Computed values

## TiVON (space group P4/mmm)
DFT-r2SCAN results
magnetic moment per atom: 0.00 μB/atom

## Cd5OS4 (space group I-4m2)
r²SCAN+rVV10 results
magnetic moment per atom: 0.00 μB/atom

## cesium cadmium tin telluride Cs<sub>2</sub>CdSnTe<sub>4</sub> (space group #121)
r²SCAN+rVV10 results
magnetic moment per atom: 0.00 μB/atom

## monoclinic CaGa<sub>2</sub>O<sub>4</sub>
DFT-r2SCAN results
magnetic moment per atom: 0.00 μB/atom

## magnesium nitride Mg<sub>11</sub>N (space group #164)
DFT-r2SCAN results
magnetic moment per atom: 0.00 μB/atom

## cesium tantalum oxide CsTaO<sub>3</sub> (space group #99)
DFT-r2SCAN results
magnetic moment per atom: 0.00 μB/atom

## actinium platinum arsenide AcPtAs (space group #198)
DFT-r2SCAN results
magnetic moment per atom: 0.00 μB/atom

## Ti-Co-Be compound TiCo<sub>2</sub>Be (space group #225)
DFT-r2SCAN results
magnetic moment per atom: 0.00 μB/atom

## As<sub>4</sub>Ge<sub>2</sub>H<sub>4</sub>P<sub>2</sub>Zn<sub>3</sub> (space group #122)
r²SCANh results
magnetic moment per atom: 0.00 μB/atom

## Ca-La-Ir compound Ca<sub>4</sub>LaIr (space group #87)
DFT-PBEsol results
magnetic moment per atom: 0.00 μB/atom

## CF<sub>6</sub>O (space group #44)
HSE06+D3 results
magnetic moment per atom: 0.00 μB/atom

## Ge<sub>2</sub>PTe<sub>4</sub>Tl (space group #65)
DFT-r2SCAN results
magnetic moment per atom: 0.00 μB/atom

## CdPb (space group I41md)
DFT-r2SCAN results
magnetic moment per atom: 0.00 μB/atom

## Sc2TeS (space group R3m)
DFT-r2SCAN results
magnetic moment per atom: 0.00 μB/atom

## InSbSeS2 (space group R-3m)
optB86b-vdW results
magnetic moment per atom: 0.00 μB/atom

## double perovskite O<sub>6</sub>SbScSr<sub>2</sub> (space group #14)
DFT-r2SCAN results
magnetic moment per atom: 0.00 μB/atom

## Sc-Hf-Ir-Al compound Sc<sub>3</sub>HfIr<sub>8</sub>Al<sub>4</sub> (space group #221)
DFT-r2SCAN results
magnetic moment per atom: 0.00 μB/atom

## Li4La3Pt4 (space group Immm)
DFT-r2SCAN results
magnetic moment per atom: 0.00 μB/atom

## NiAs-type MgTe (space group #194)
r²SCAN+rVV10 results
magnetic moment per atom: 0.00 μB/atom

## tin tantalum oxide SnTa<sub>2</sub>O<sub>6</sub> (space group #13)
DFT-r2SCAN results
magnetic moment per atom: 0.00 μB/atom

## Rb-Ag-Au compound RbAg<sub>3</sub>Au<sub>2</sub> (space group #65)
DFT-r2SCAN results
magnetic moment per atom: 0.00 μB/atom

## stannite Ag2CdGeSe4 (space group I-42m)
HSEsol results
magnetic moment per atom: 0.00 μB/atom

## BHf<sub>2</sub>Te MAX phase
DFT-r2SCAN results
magnetic moment per atom: 0.00 μB/atom

## F<sub>4</sub>OV (space group #11)
r²SCAN+U+rVV10 results
magnetic moment per atom: 0.00 μB/atom